First-principles data

According to LDA, La,Ti-codoped polar orthorhombic (Pca2_1) ZrO₂ with La on 6.25% and Ti on 3.12% of the cation sites and compensating vacancies on 1.56% of the O sites (zero stress, one Zr₂₉La₂TiO₆₃ special quasirandom structure (SQS)) (remark: not checked against measurements) has a unit-cell dimension a of 5.226 Å, a b of 5.037 Å and a lattice parameter c of 5.067 Å.